Crystal	Space group	Case	Theory	Remark	Result
Co4S3Sb4Se	R3, no. 146	-	r2SCAN meta-GGA	doubtful	direction-averaged hole mass mh (harmonic mean) 0.469 m_e
Br6Ni2Pb	P-31m, no. 162	-	HLE16	-	direction-averaged hole mass mh (harmonic mean) 2.625 m_e; maximum spin magnetic moment on a single atom 1.279 μB
F2O2Pd	P-1, no. 2	+2.4% biaxial strain in the (100) plane	DFT-LDA	-	direction-averaged hole mass mh (harmonic mean) 2.908 m_e
Mg2CdHgTe4	I-4	+3% biaxial strain in the (001) plane, other dimensions held	GGA-PBEsol	-	direction-averaged hole mass mh (harmonic mean) 0.230 m_e; ΔE vs. the undeformed cell 14.26 meV per atom; average in-plane stress (σxx + σyy)/2 (tensile > 0) 2.160 GPa
AlGaS3	R3m	-	N12	doubtful	direction-averaged hole mass mh (harmonic mean) 0.653 m_e
Br2GeI	C2/m, no. 12	at 3 GPa	DFT-LDA	-	direction-averaged hole mass mh (harmonic mean) 1.656 m_e
Na2AgTlF6	R3	-3% biaxial strain in the (11-20) plane, other dimensions held	HSE06 hybrid DFT	doubtful	direction-averaged hole mass mh (harmonic mean) 6.879 m_e
Ga2MgN4Sn	Pmm2, no. 25	-	GLLB-SC	doubtful	direction-averaged hole mass mh (harmonic mean) 1.738 m_e
BeTe	F-43m	-	GGA-PBEsol	-	direction-averaged hole mass mh (harmonic mean) 0.274 m_e
AlHgN3O6	R3, no. 146	-	r2SCAN meta-GGA	doubtful	direction-averaged hole mass mh (harmonic mean) 8.103 m_e
C10H10Br4N2Pt	C2/m, no. 12	on the lattice of C10H10Cl4N2Pt	rVV10	doubtful	direction-averaged hole mass mh (harmonic mean) 1.908 m_e
C3I3N3	R-3c, no. 167	at 4.5 GPa	DFT-LDA	-	direction-averaged hole mass mh (harmonic mean) 1.261 m_e
BaO7Si2Zn2	Cmcm, no. 63	+4.5% shear strain between [100] and [001]	GGA-PBEsol	-	direction-averaged hole mass mh (harmonic mean) 2.527 m_e; median energy of optical transitions 10.78 eV; ΔE vs. the undeformed cell 4.454 meV per atom; shearing stress 2.249 GPa
HfZrSeO5	Pm	-1.5% uniaxial strain along [010], other dimensions held	r2SCAN+D3(BJ)	doubtful	direction-averaged hole mass mh (harmonic mean) 0.575 m_e
2H-barium nickel trioxide	-	-	GGA-PBEsol	-	direction-averaged hole mass mh (harmonic mean) 2.026 m_e
S3SnSr2	C2/c, no. 15	-	HSE06 hybrid DFT	doubtful	direction-averaged hole mass mh (harmonic mean) 0.529 m_e
silicon(IV) oxide	P21, no. 4	-	r2SCAN meta-GGA	doubtful	direction-averaged hole mass mh (harmonic mean) 2.623 m_e
Ag2Cl6NaY	R3, no. 146	at 6 GPa	r2SCAN+rVV10	doubtful	direction-averaged hole mass mh (harmonic mean) 2.795 m_e
InGaS3	R3m	-	optB88-vdW	doubtful: the gap is so narrow that the bands may be inverted	direction-averaged hole mass mh (harmonic mean) 0.778 m_e
BrClGe	C2/m, no. 12	at 4 GPa	rev-vdW-DF2	-	direction-averaged hole mass mh (harmonic mean) 0.738 m_e
Ag3CuS2	I41/a	-	r2SCAN meta-GGA	doubtful	direction-averaged hole mass mh (harmonic mean) 0.748 m_e
C20Cl14N4	P-1, no. 2	at 3 GPa	r2SCAN meta-GGA	-	direction-averaged hole mass mh (harmonic mean) 3.153 m_e
CsCdInP2	C2/m	-	r2SCAN meta-GGA	-	direction-averaged hole mass mh (harmonic mean) 0.788 m_e
Br6Cs2KY	Fm-3m, no. 225	+3.6% biaxial strain in the (001) plane, other dimensions held	GGA-PBEsol	doubtful	direction-averaged hole mass mh (harmonic mean) 1.889 m_e
CdGa2AsPO7	R3	-	r2SCAN meta-GGA	doubtful	direction-averaged hole mass mh (harmonic mean) 6.300 m_e
C4H10N2O4	Pccn, no. 56	+2% biaxial strain in the (010) plane, other dimensions held	r2SCAN+D3(BJ)-ATM	doubtful: the cell isn't fully relaxed	direction-averaged hole mass mh (harmonic mean) 8.057 m_e; ΔE vs. the undeformed cell 0.850 meV per atom; average in-plane stress (σxx + σyy)/2 (tensile > 0) 0.675 GPa
carbon dioxide phase III	-	-	r2SCAN+D3(BJ)	-	direction-averaged hole mass mh (harmonic mean) 2.817 m_e
AlAsGaP	P3m1, no. 156	+3% biaxial strain in the (0001) plane	MS2	-	direction-averaged hole mass mh (harmonic mean) 0.226 m_e; ΔE vs. the undeformed cell 21.60 meV per atom; average in-plane stress (σxx + σyy)/2 (tensile > 0) 5.148 GPa
Br2Cl4SeTl2	I4/mmm, no. 139	+1.5% biaxial strain in the (001) plane	GGA-PBEsol	-	direction-averaged hole mass mh (harmonic mean) 1.477 m_e; ΔE vs. the undeformed cell 0.892 meV per atom; average in-plane stress (σxx + σyy)/2 (tensile > 0) 0.392 GPa
Cs2LiNF6	Fm-3m	at 3 GPa	HSE06 hybrid DFT	doubtful	direction-averaged hole mass mh (harmonic mean) 3.350 m_e
chalcopyrite silver selenogallate	-	+2.25% shear strain between [110] and [001]	GGA-PBEsol	doubtful: the gap is so narrow that the bands may be inverted	direction-averaged hole mass mh (harmonic mean) 0.085 m_e
α-plumbous oxide	-	-	DFT-LDA	-	direction-averaged hole mass mh (harmonic mean) 2.548 m_e